First-principles data

Q: What does DFT-LDA give for layered hexagonal (held flat) GaN with Ca on 8.33% of the cation sites and Zr on 8.33% of the cation sites (clamped to the wurtzite phase's (0001) plane at +2% biaxial strain, one quasi-random Ga40Ca4Zr4N48 cell) (remark: the same calculation in HSE06 missed its lab check)?
A: The calculated electronic band gap (counting any defect levels) is 1.5 eV.

Task: estimate the LAK on r2SCAN geometries result for an In atom (bonded to 5 O; 3.34 Å from the defect) at interstitial H (charge -1; as H on metal; nearest metals Zn at 1.7 Å, Ga at 1.8 Å, In at 2.6 Å, Ga at 3.0 Å and Zn at 3.0 Å) in non-crystalline In–Ga–Zn oxide with [In]:[Ga]:[Zn] = 2:1:3 (remark: such values missed their lab check, which had only other elements; a learned potential made the glass; usually not the lowest form at this charge).
Answer: QCC C_Q for In-115 217 MHz

Q: What does ωB97M-V//ωB97X-D3(BJ) give for the vapor-phase conversion of Nb(CH3)3F2 and Al(CH3)3 into Nb(CH3)4F and Al(CH3)2F by exchange of ligands (remark: not checked against measurements)?
A: The enthalpy change at 298 K from the separated reactants to the singlet activated complex of step 2 of 2 is 10.2 kJ mol⁻¹.

Q: What does optB86b-vdW on r2SCAN geometries give for an osmium-for-zirconium substitution in cubic ZrC (zirconium monocarbide) [Fm-3m] (rich limits set by the pure elements or spontaneous vacancies, ignoring other compounds) (remark: not checked against measurements)?
A: The dissolution energy of Os from bulk Os (Zr-rich) is 3.47 eV and the dissolution energy of Os from bulk Os (C-rich) is 2.29 eV.

Task: estimate the ωB97M-V/SMD//B3LYP-D4 with no outer waters result for the aqueous conversion of [Y(C4H5O6)(H2O)6]²⁺ (dodecahedral, singlet, ligand bound by 1 alcohol OH and 1 carboxyl O, protonated at alcohol O, carboxyl O and coordinated alcohol O) to [Y(C4H5O6)(H2O)5]²⁺ (dodecahedral, singlet, ligand bound by 2 alcohol OH and 1 carboxyl O, protonated at carboxyl O and coordinated alcohol O ×2) (balanced by liquid water; ligand, in any protonation state: L-tartrate) (remark: not checked against measurements).
Answer: standard Gibbs energy change (ΔG°, 25 °C) 11.7 kJ mol⁻¹

Task: estimate the r2SCAN+rVV10 result for the reaction N-H* + N-Si(NH2)3* → (N)2Si(NH2)2* + NH3 (condensation; following N-H* + SiCl4 → N-SiCl3* + HCl and then N-SiCl3* + NH3 → N-SiCl2(NH2)* + HCl and then N-SiCl2(NH2)* + NH3 → N-SiCl(NH2)2* + HCl and then N-SiCl(NH2)2* + NH3 → N-Si(NH2)3* + HCl; the grafted Si is bonded to one NH of the surface) on β-Si3N4(0001) functionalized with 6.0 NH2 and 6.0 NH per square nanometer (1.50 nm² cell) (remark: not checked against measurements; a higher saddle may lie on the way).
Answer: reaction barrier 2.09 eV

Q: What does HSE06 on r2SCAN+rVV10 geometries give for Pca2₁ HfO2 with 12.5% Ce on the cation sites ((111) film at 0% biaxial strain, one quasi-random Hf28Ce4O64 cell, lowest unconstrained path found for polarization reversal in 32 formula units)?
A: The calculated electronic band gap (at the transition state) is 3.9 eV.

Task: estimate the TASK on r2SCAN+rVV10 geometries result for 2H-phase WSe2 (P63/mmc) with 2.08% C-for-Se substitution (dopant concentration 6.7×10²⁰ cm⁻³) (bulk layered crystal, periodic array of neutral dopants, at the undoped r2SCAN+rVV10 lattice, no spin-orbit coupling) (remark: not checked against measurements; the valence band edge is ill-defined).
Answer: calculated average energy of the dopant-induced band in the gap above E_v 0.65 eV, calculated energy of the in-gap impurity band bottom with respect to the valence band edge 0.63 eV, calculated in-gap impurity band maximum above the valence band edge 0.71 eV, in-gap impurity band filling 0.0 %, fraction of the in-gap impurity band localized on C 17 % and proportion of the impurity-induced gap states on the carbon atom's nearest neighbours 11 %

Task: estimate the optB88-vdW//rev-vdW-DF2 result for SiH2I adsorbed on Si-terminated tetragonal MoSi2(112) precovered with 3.6 (Cp) per nm² (1.65 nm² cell) (remark: the same calculation in rev-vdW-DF2 missed its lab check on clean surfaces; the layer rearranges into a higher form than its reference, and a lower one may exist; the search may have missed a lower arrangement of the layer; the clean surface's cell may differ in width).
Answer: weakening of adsorption relative to the clean surface (positive if weaker) 0.94 eV

Task: estimate the r²SCAN result for an O atom (bonded to 3 Ga and 1 Zn; 3.39 Å from the defect) at an O vacancy (charge 0; the missing O was bonded to 3 Ga; nearest metals Ga at 1.6 Å, Ga at 1.7 Å, Ga at 2.1 Å, Zn at 2.8 Å and Ga at 3.0 Å) in non-crystalline Ga-Zn oxide of metal composition Ga:Zn = 5:1 (remark: not checked against measurements; a learned potential made the glass; with the core hole its sign may differ).
Answer: O 1s binding energy shift in the initial-state approximation, relative to the O mean in the pristine film -0.13 eV and initial-state O 1s core-level shift (CLS) from the same atom's binding energy in the pristine structure 0.03 eV

Task: estimate the rev-vdW-DF2 result for outward migration of nitrogen at the Ir(211) stepped surface (the most weakly bound atom of an adsorbed layer of 9.6 N atoms/nm² (7 per cell), with the others left on the surface, from its most stable site up to 2.15 Å deep to that on the surface) (remark: not checked against measurements).
Answer: overall electronic energy barrier (w/o ZPVE) 0.44 eV, ΔZPE‡ -0.04 eV and preexponential factor A at 300 °C 9.7e+12 s⁻¹

Task: estimate the r2SCAN+rVV10//rev-vdW-DF2 result for the fragmentation of surface-bound AlCp(CH3CH(CH2)CH3)2 into Al(CH3CH(CH2)CH3)2 and cyclopentadienyl adsorbates on the aluminum/ruthenium-terminated (110) facet of RuAl (remark: the same calculation in rev-vdW-DF2 missed its lab check; an adsorbate's ring lies on the surface, and has nearly left its metal; the slab's lower magnetic state isn't used).
Answer: transition-state energy relative to the adsorbed reactant 0.45 eV

Task: estimate the DD-PBE0 on HSE06 geometries result for a pair made of a gallium-for-hafnium substitution and a vacant oxygen site in HfZrO4 (hafnium zirconate) [Pc] (polar orthorhombic phase, Hf and Zr in alternate (001) planes, charge +2, spin 1/2, on the O site with 2 Hf and 1 Zr at a mean 2.11 Å, about C1 symmetry, nucleus: Ga with 5 O at 1.88 to 2.12 Å, part of the defect, 2.01 Å from the atom with the most spin) (remark: the isotropic part lacks core polarization).
Answer: A_iso(⁶⁹Ga) -64.8 MHz and dipolar hyperfine coupling T(⁶⁹Ga) (A∥ = A_iso + 2T) -0.95 MHz

Task: estimate the PBEsol on HSE06 geometries result for a pair made of an arsenic-for-nitrogen substitution and an iron-for-gallium substitution in GaN (gallium(III) nitride) (charge +1, spin 2, about C3v symmetry, nucleus: Fe with 3 N at 1.91 Å and 1 As at 2.30 Å, part of the defect and with the most spin) (remark: may be spin-contaminated).
Answer: site spin magnetisation (Voronoi-cell integration) 3.135 electrons

Q: What does transition-state theory with Eckart tunneling on PW6B95-D3(BJ)//ωB97X-D3(BJ) give for the gas-phase proton-transfer reaction PtClI(CO)2 + HI → PtI2(CO)2 + HCl (remark: the same calculation in ωB97M-V missed its lab check on rates)?
A: The log₁₀[k_∞(100 °C)/(cm³ molec⁻¹ s⁻¹)] is -19.8, the log₁₀[k_∞(200 °C)/(cm³ molec⁻¹ s⁻¹)] is -18.6, the log₁₀[k_∞(300 °C)/(cm³ molec⁻¹ s⁻¹)] is -17.7 and the log₁₀[k_∞(400 °C)/(cm³ molec⁻¹ s⁻¹)] is -17.1.

Q: What does transition-state theory on RPBE//r2SCAN+rVV10 give for the etch step (*C)2(*CH)CH + HF(g) → (*C)(*CH)CHF + *CH (HF breaking the C-C back bond) on diamond(100)-(2×1), with one H on each dimer atom (1.01 nm² cell) (remark: r2SCAN+rVV10 missed its lab check on barriers)?
A: The log10 of the reaction rate per free site in s⁻¹ from the gas phase at 1 Torr and 25 °C is -75.4, the log10 of the reaction rate per free site in s⁻¹ from the gas phase at 1 Torr and 250 °C is -41.8 and the log10 of the reaction rate per free site in s⁻¹ from the gas phase at 1 Torr and 600 °C is -24.0.

Q: What does HSE give for a gallium-for-zirconium substitution in m-zirconium oxide (charge 0, spin 1/2, about C1 symmetry, nucleus: O with 3 Zr at 2.03 to 2.18 Å, 2.93 Å from the atom with the most spin) (remark: a lower, rearranged state exists)?
A: The ¹⁷O principal hyperfine coupling constant (smallest in magnitude) is 0.17 MHz, the ¹⁷O principal hyperfine coupling constant (middle by magnitude) is 0.47 MHz, the largest-magnitude principal value of the ¹⁷O hyperfine tensor is -12.8 MHz and the core correction A_1c to the ¹⁷O Fermi-contact hyperfine coupling is 3.58 MHz.

Q: What does HSE give for a technetium-for-indium substitution in InP (indium(III) phosphide) (in its lowest form at each charge)?
A: The ΔE_f (q = 0) at a hydrostatic volume change ΔV/V_0 = -1.5% is -103 meV, the ΔE_f (q = 0) at a hydrostatic volume change ΔV/V_0 = +1.5% is 100 meV, the strain-induced shift in formation energy under -2% in-plane biaxial strain on (001), charge state q = 0 is -126 meV, the strain-induced shift in formation energy under +2% in-plane biaxial strain on (001), charge state q = 0 is 126 meV, the strain-induced shift in formation energy for charge state q = 0, uniaxial stress along [110], ε = -1% is -31 meV and the strain-induced shift in formation energy for charge state q = 0, uniaxial stress along [110], ε = +1% is 31 meV.

Task: estimate the RPBE on PBEsol geometries result for substitutional Fe (Ag site) at the 1/2⟨110⟩ dislocation of edge character in cubic Ag (elemental silver) [Fm-3m] (Burgers vector 1/2⟨110⟩, line along ⟨112⟩, glide plane (111), one defect per 9.9 Å of line) (remark: the same calculation in r2SCAN missed its lab check).
Answer: binding energy to the dislocation (positive = attractive) 0.05 eV

Q: What does HSE06 ΔSCF on r2SCAN+rVV10 geometries give for a surface Al atom (bonded to F and 3 N; 1.7 Å below the adsorbate-free surface's top heavy atom; one of 2 alike) beside intact adsorbed SiCl4 on AlN(0001) surface with three F atoms per four surface Al atoms (coverage 1.00 per nm²) (remark: its lab check passed, but had no case like this; the slab has an unscreened polarization field; the slab's own field lowers the top's lines by roughly 0.55 eV against the substrate's; its calibration, in a metal, may not carry over; at best metastable, as a reacted form is lower; a bond of the surface opens)?
A: The Al 2p3/2 core ionization energy (relative to the vacuum level of the surface with no adsorbate, calibrated using one experimental peak) is 79.58 eV.

Q: What does RPBE give for Nb diffusion along the Σ17 (530)[001] symmetric tilt grain boundary in bcc Mo (remark: the same calculation in r2SCAN missed its lab check)?
A: The energy of Nb in the substitutional position above its ground-state configuration there is 0.00 eV, the relative stability of the Nb_Mo–V_Mo pair (energy above the most stable Nb state there) is 1.17 eV and the energy difference between the Nb interstitial or interstitialcy and the most stable state of Nb there is 1.50 eV.

Q: What does DD-PBE0 give for F_O in amorphous In-Ga-Zn-O (In:Ga:Zn = 1:3:2) (at an O site originally bonded to Ga at 1.82 Å, Ga at 1.83 Å, Zn at 1.99 Å) (remark: a learned potential made the glass; not checked against measurements; one site in one model)?
A: The Fermi level, counted upwards from the conduction band minimum, at which the ion takes two electrons and parts into a neutral O vacancy and a distant ion (charge +1) is -0.51 eV.

Task: estimate the HSE result for a manganese-for-silicon substitution in zinc-blende SiGe [F-43m] (an ordered alloy, charge +1, spin 1, about Td symmetry, nucleus: Si with 4 Ge at 2.39 to 2.41 Å, 3.94 Å from the atom with the most spin, mean of 12 alike) (remark: may be spin-contaminated).
Answer: site spin magnetisation (Voronoi-cell integration) -0.022 electrons, site-projected net spin of s character (PAW sphere) 0.001 electrons, p-orbital spin population in the atom's PAW sphere -0.008 electrons and N_d↑ − N_d↓ in the atom's PAW sphere -0.002 electrons

Q: What does RPBE on r2SCAN geometries give for Li-for-Ti substitution in amorphous Ti42Si8N50 (mean over sites) (remark: not checked against measurements; a learned potential made the glass; some hops differ from the host atom's; only 2 sites gave a value; sites were chosen for an easy hop of the host's atom)?
A: The binding energy with an adjacent titanium vacancy, positive when binding is favorable is 0.11 eV and the difference in vacancy-mediated diffusion activation energy from Ti self-diffusion, taken as barrier difference less vacancy binding energy is -0.99 eV.

Task: estimate the r2SCAN+rVV10 result for zinc-blende-type AlN alloyed with Mg and Ge at cation fractions of 16.7% and 16.7%, respectively (stress-free, one quasi-random Al32Mg8Ge8N48 cell).
Answer: effective coordination number of Al 3.9, d_mean(Al), bond length 1.890 Å, effective coordination number of Ge 3.9, d_mean(Ge), bond length 1.877 Å, effective coordination number of Mg 4.0 and d_mean(Mg), bond length 2.035 Å

Q: What does optB88-vdW on rev-vdW-DF2 geometries give for an ordered monolayer of the amine C4H11N (R-NH2 → RNH2*, R = butyl) on bare α-Al2O3(1-102) (remark: this kind of calculation missed its lab check)?
A: The grafting density that minimizes the energy per molecule (candidates 2.74 and 4.11) is 2.74 molecules/nm².

Q: What does RPBE//r2SCAN+rVV10 give for the etch step (*Ge)SiCl3 + Cl(g) → *Ge• + SiCl4(g) (Cl• breaking the last Si-Ge back bond, from the Si side) on Ge(111) with one H on each top Ge atom (1.25 nm² cell) (remark: r2SCAN+rVV10 missed its lab check on barriers; its electronic state is in doubt; no saddle was found; semilocal DFT tends to lower or remove radicals' barriers)?
A: The overall barrier including desorption (largest rise from any state to a later one) is 0.00 eV.

Q: What does PBEsol ΔSCF on r2SCAN+rVV10 geometries give for a C atom (in C2H6Al; bonded to 3 H and Al; C-Al 1.99 Å) of the adsorbed product of the step O-H* + AlMe3 → O-AlMe2* + CH4 on hydroxylated β-Ga2O3(010), with 5.8 terminal OH and 5.8 bridging OH per nm² (coverage 0.73 per nm²) (remark: not checked against measurements; the product may have lower forms)?
A: The C 1s binding energy shift relative to C bonded to 3 H and Al in gas-phase trimethylaluminum is -1.60 eV.

Task: estimate the HSE result for a Ga-site vacancy with H added, near the interface of Al2O3 on In0.5Ga0.5As(001) terminated by As (5.4 Å into the In0.5Ga0.5As from interface 1, the upper As-terminated (001) face of In0.5Ga0.5As against Al2O3) (remark: one site in one model; the defect moves or rebonds away from this site; not checked against measurements).
Answer: binding energy of H (positive for bound) referenced to the H interstitial 9.1 Å deep in In0.5Ga0.5As, E_F at the conduction-band minimum of In0.5Ga0.5As 1.67 eV

Task: estimate the HSE result for Mg on Ga's site with added H near the interface of Al2O3 on GaN(0001) (0.6 Å into the GaN from interface 1, the Ga face, (0001), of GaN against Al2O3) (remark: one site in one model).
Answer: total spin magnetisation in charge state 0 0.00 Bohr magnetons

Q: What does r2SCAN+rVV10 give for the band of the Mo-O stretch of O bonded to Mo and Si (mixed with the Si-O stretch of O bonded to Mo and Si; bend of OH bonded to Si; one mode per cell) at the reacting site before the step O-MoCl4* + BEt3 → O-MoEtCl3* + BEt2Cl (earlier: MoCl5 binds at O-H and loses Cl as HCl) on hydroxylated (101) face of α-cristobalite SiO2 with 4.9 OH nm⁻² present as single silanols (1.6 nm² cell) (remark: not checked against measurements)?
A: The I_IR per cell (E ⊥ surface) is 310 km/mol.

Task: estimate the HISS + transition-state theory with a kT/h prefactor result for a Si DB backed by three Si atoms near the Si(001)/HfO2 interface (0.7 Å into the Si from interface 2, the lower (001) face of Si against HfO2, total charge 0, reaction: Si-H + NH3 → Si-NH2 + H2) (remark: one path at one site in one model; an end point may not be fully relaxed; more than one step, with one saddle converged; the products have a lower arrangement; not checked against measurements).
Answer: zero-point-corrected log10 of the reverse reaction rate in s⁻¹ at 125 °C -3.9 and zero-point-corrected log10 of the reverse reaction rate in s⁻¹ at 400 °C 3.2